Simulation summary

With vdW-DF-cx, we obtain for the (001) surface of K2IrCl2Br4 [C2/m] (11.7 Å film) (remark: doubtful) a surface energy σ of 0.20 J m⁻². Calculations on the (100) surface of Sr2Ca2Bi2S [I4/mmm] (7.8 Å film) with r2SCAN yield a surface energy σ of 0.71 J m⁻². With LDA, we obtain for the (100) surface of Ga2Al3As3Sb2 [Imm2] (4.1 Å film) (remark: doubtful: it includes the strain energy of another functional's geometry) a surface energy σ of 0.65 J m⁻². Calculations on the (11-20) surface of CuGePS [R3m] (9.3 Å film) with HISS (remark: doubtful: it includes the strain energy of another functional's geometry) yield a surface energy σ of 0.72 J m⁻². Calculations on the (10-10) surface of SrNi3Ge2 [P63/mmc] (10.4 Å film) with HISS (remark: doubtful: it includes the strain energy of another functional's geometry) yield a surface energy σ of 1.68 J m⁻². With r2SCAN, we obtain for the (100) surface of ordered Sn0.5Ge0.5Te [Fdd2] (10.8 Å film) a surface energy σ of 0.37 J m⁻². Calculations on the (110) surface of UNi2Sn [Fm-3m] (4.5 Å film) with LDA (remark: doubtful: it includes the strain energy of another functional's geometry) yield a surface energy σ of 1.67 J m⁻². Calculations on the (11-20) surface of Ta2NbCN2 [P3m1] (7.4 Å film) with r2SCAN yield a surface energy σ of 3.07 J m⁻². With MACE-MPA-0+D3(BJ) (machine-learned potential), we obtain for the (001) surface of GdNbO4 [P2/c] (10.6 Å film) (remark: doubtful) a surface energy σ of 1.20 J m⁻². Calculations on the (100) surface of TaWN [P4/nmm] (9.2 Å film) with HSE06 (remark: doubtful: it includes the strain energy of another functional's geometry) yield a surface energy σ of 3.73 J m⁻². Calculations on the (11-20) surface of CuCrS2 [R3m] (6.9 Å film) with AM05 (remark: doubtful: it includes the strain energy of another functional's geometry) yield a surface energy σ of 0.74 J m⁻². Calculations on the (100) surface of orthorhombic AgInS2 (3.5 Å film) with r2SCAN yield a surface energy σ of 0.36 J m⁻².